Crystal & Symmetry & System & Functional & Result \\
\hline
CdS & P63mc & -0.75% uniaxial strain along [0001] & MACE-MPA-0 (machine-learned potential) & strain energy E$_s$ 0.290 meV per atom; uniaxial stress (+ tensile, − compressive) -0.467 GPa \\
TaBi$_2$SbO$_{10}$ & #99 & at 1.5 GPa & PBEsol & average DOS within approximately ±0.4 eV of the Fermi level 0.220 states/eV per atom \\
W$_6$HgSiSe$_6$ & #174 & - & GFN1-xTB (tight binding) & minimum optical phonon frequency ω$_{min}$ at the Γ point (imaginary modes negative) -237.1 cm⁻¹ \\
W5MoN6 & P-6m2 & at 5 GPa & PBE & ΔV/V$_0$ -1.325 % \\